Task: estimate the B3LYP-D4/C-PCM with no outer waters result for [Ga(H2PO4)(H2O)5]²⁺ dissolved in water (octahedral, singlet, ligand bound by 1 phosphoryl O, protonated at phosphoryl O ×2; ligand, in any protonation state: phosphate).
Answer: bond length from Ga to the ligand's phosphoryl O 1.910 Å, length of the shortest Ga–OH₂ bond 1.988 angstrom and longest Ga–OH2 bond length 2.031 angstrom